With optB88-vdW, we obtain for a (110) slab of Zr3Ag5 (approximately 7 Å thick, with Au on the outermost Ag sites) a workfunction of 4.03 eV.
With DFT (PBEsol), we obtain for a (111)-oriented cubic Cs2TaI6 surface [Fm-3m, No. 225] (film 6.6 angstroms in thickness) a workfunction of 3.86 eV.
Calculations on the (100) surface of gersdorffite-Pca21 (NiAsS) (film 11.2 angstroms in thickness) with DFT (r2SCAN) yield a workfunction of 5.11 eV.
Calculations on a (100)-oriented tetragonal Mg2Pd surface [I4/mcm, No. 140] (film 9.5 angstroms in thickness) with mBEEF yield a workfunction of 3.47 eV.
With DFT (PBEsol), we obtain for a (11-20)-oriented rhombohedral La2RhSe surface [R-3m, No. 166] (film 6.2 angstroms in thickness) a workfunction of 3.07 eV.
Calculations on an ultrathin sheet of SnTiNb2S8 with HISS yield a workfunction of 6.05 eV.
With DFT (r2SCAN), we obtain for a (110)-oriented tetragonal NiAgAl2 surface [P4/mmm, No. 123] (film 6.1 angstroms in thickness) a workfunction of 4.61 eV.
Calculations on a (101)-oriented tetragonal Ba3Sr4 surface [I4/mmm, No. 139] (film 9.5 angstroms in thickness) with r2SCAN+D4 yield a workfunction of 2.44 eV.